{"formula": "gaseous Ta(NH2)3", "case": "name: triamidotantalum", "xc": "ωB97M-V//ωB97X-D3(BJ)", "ΔE(singlet → triplet) excluding zero-point energy [eV]": 0.26}
{"formula": "gaseous Nb(OMe)3", "case": "name: trimethoxoniobium", "xc": "PBE0-D3(BJ)//ωB97X-D3(BJ)", "ΔE(singlet → triplet) excluding zero-point energy [eV]": 0.11}
{"formula": "gaseous MoMe(CO)3⁺", "case": "singlet, cation of: tricarbonyl(methyl)molybdenum", "xc": "B2GP-PLYP-D3(BJ)//ωB97X-D3(BJ)", "ΔE(singlet → triplet) excluding zero-point energy [eV]": 0.46}
{"formula": "gaseous OsOCl⁻", "case": "singlet, anion of: chlorooxoosmium", "xc": "ωB97M-V//ωB97X-D3(BJ)", "remark": "spin-contaminated", "ΔE(singlet → triplet) excluding zero-point energy [eV]": 0.22, "electronic spin-state splitting (quintet minus singlet) [eV]": 0.43}
{"formula": "gaseous TaCl3(OMe)⁻", "case": "singlet, anion of: trichloro(methoxo)tantalum", "xc": "PBE0-D3(BJ)//ωB97X-D3(BJ)", "ΔE(singlet → triplet) excluding zero-point energy [eV]": 0.11}
{"formula": "gaseous YCp", "case": "name: (cyclopentadienyl)yttrium", "xc": "ωB97M-V//ωB97X-D3(BJ)", "remark": "a ground state's spin is unsure", "ΔE(singlet → triplet) excluding zero-point energy [eV]": 0.51}
{"formula": "gaseous TaOF", "case": "name: fluorooxotantalum", "xc": "ωB97M-V//ωB97X-D3(BJ)", "remark": "spin-contaminated", "ΔE(singlet → triplet) excluding zero-point energy [eV]": 0.28}
{"formula": "gaseous MoO(Me-amd)⁺", "case": "singlet, cation of: (N,N'-dimethylacetamidinato)oxomolybdenum", "xc": "r²SCAN-D4//ωB97X-D3(BJ)", "ΔE(singlet → triplet) excluding zero-point energy [eV]": 0.10}
{"formula": "gaseous IrOCl4⁺", "case": "singlet, rearranged, cation of: tetrachlorooxoiridium", "xc": "B2GP-PLYP-D3(BJ)//ωB97X-D3(BJ)", "ΔE(singlet → triplet) excluding zero-point energy [eV]": 0.68}
{"formula": "gaseous Hf(MeCp)(NMe2)", "case": "name: (dimethylamido)(methylcyclopentadienyl)hafnium", "xc": "PBE0-D3(BJ)//ωB97X-D3(BJ)", "remark": "a ground state's spin is unsure", "ΔE(singlet → triplet) excluding zero-point energy [eV]": 0.05}
{"formula": "gaseous IrO2F2⁻", "case": "singlet, anion of: difluorodioxoiridium", "xc": "r²SCAN-D4//ωB97X-D3(BJ)", "ΔE(singlet → triplet) excluding zero-point energy [eV]": 0.22}
{"formula": "gaseous Pd(allyl)⁻", "case": "singlet, rearranged, anion of: (allyl)palladium", "xc": "PBE0-D3(BJ)//ωB97X-D3(BJ)", "ΔE(singlet → triplet) excluding zero-point energy [eV]": 0.47}
{"formula": "gaseous MoO(OMe)2", "case": "name: dimethoxooxomolybdenum", "xc": "PBE0-D3(BJ)//ωB97X-D3(BJ)", "remark": "a ground state's spin is unsure", "ΔE(singlet → triplet) excluding zero-point energy [eV]": -0.10}
{"formula": "gaseous TaCl3(NH2)⁻", "case": "singlet, anion of: amidotrichlorotantalum", "xc": "B2GP-PLYP-D3(BJ)//ωB97X-D3(BJ)", "ΔE(singlet → triplet) excluding zero-point energy [eV]": 0.18}
{"formula": "gaseous Nb(OH)3", "case": "name: trihydroxoniobium", "xc": "B2GP-PLYP-D3(BJ)//ωB97X-D3(BJ)", "remark": "a ground state's spin is unsure", "ΔE(singlet → triplet) excluding zero-point energy [eV]": 0.09}
{"formula": "gaseous PtF⁻", "case": "singlet, anion of: platinum monofluoride", "xc": "PBE0-D3(BJ)//ωB97X-D3(BJ)", "ΔE(singlet → triplet) excluding zero-point energy [eV]": 0.28}
{"formula": "gaseous Ta(NtBu)(NEt2)", "case": "name: (tert-butylimido)(diethylamido)tantalum", "xc": "ωB97M-V//ωB97X-D3(BJ)", "ΔE(singlet → triplet) excluding zero-point energy [eV]": 0.49}
{"formula": "gaseous OsO", "case": "name: osmium monoxide", "xc": "r²SCAN-D4//ωB97X-D3(BJ)", "remark": "a ground state's spin is unsure; lacks the spin-orbit correction", "ΔE(singlet → triplet) excluding zero-point energy [eV]": 0.08, "electronic spin-state splitting (quintet minus singlet) [eV]": -0.05}
{"formula": "gaseous HfH2Cl⁻", "case": "singlet, anion of: chlorodihydridohafnium", "xc": "ωB97M-V//ωB97X-D3(BJ)", "remark": "spin-contaminated", "ΔE(singlet → triplet) excluding zero-point energy [eV]": 0.24}
{"formula": "gaseous HfClBr", "case": "name: bromochlorohafnium", "xc": "B2GP-PLYP-D3(BJ)//ωB97X-D3(BJ)", "ΔE(singlet → triplet) excluding zero-point energy [eV]": 0.36}
{"formula": "gaseous Rh(C4H6)⁻", "case": "singlet, anion of: (butadiene)rhodium", "xc": "B2GP-PLYP-D3(BJ)//ωB97X-D3(BJ)", "remark": "a ground state's spin is unsure", "ΔE(singlet → triplet) excluding zero-point energy [eV]": 0.43}
{"formula": "gaseous Co(SiH3)(CO)3", "case": "name: tricarbonyl(silyl)cobalt", "xc": "r²SCAN-D4//ωB97X-D3(BJ)", "ΔE(singlet → triplet) excluding zero-point energy [eV]": 0.87}
{"formula": "gaseous AuBr2⁺", "case": "singlet, rearranged, cation of: gold dibromide", "xc": "r²SCAN-D4//ωB97X-D3(BJ)", "remark": "a ground state's spin is unsure; the ion may have a lower form", "ΔE(singlet → triplet) excluding zero-point energy [eV]": -0.63}
{"formula": "gaseous PbOF⁺", "case": "singlet, cation of: fluorooxolead", "xc": "B2GP-PLYP-D3(BJ)//ωB97X-D3(BJ)", "remark": "a ground state's spin is unsure", "ΔE(singlet → triplet) excluding zero-point energy [eV]": -0.13}